First-principles data

With r2SCAN on r2SCAN+rVV10 geometries, we obtain for a C atom (in a molecule with no bond to the surface; bonded to H and 2 N; C-N 1.33 Å) of intact adsorbed 1,2,4-triazole on α-cristobalite SiO2 (101) with silanol number αOH = 4.9 nm⁻² (single silanols) (adsorbate coverage of 0.61 per nm²) a ground-state q_Bader(C) of 1.07 e, a q_Bader(C) with the core hole (hole charge included) of -0.16 e and an increase in the adsorbate's Bader electron population with the core hole (an overestimate of the charge transfer) of 0.11.